1. Pr2Co2Al in Immm: PBE (remark: 4f moments left out) net spin moment 0.00 Bohr magnetons per atom
2. monoclinic Zr5Nb3Cd2Al4 in Pm: r2SCAN net spin moment 0.00 Bohr magnetons per atom